Sn$_5$RhBa (space group No. 123) / DFT (r2SCAN) / interband contribution to ε$_2$ at 3 eV: 14 / interband contribution to ε$_2$ at 5 eV: 5.2
K2DyBiSe4 (space group P2/m) / r2SCAN+rVV10 (remark: 4f levels left out) / computed energy gap: 2.2 eV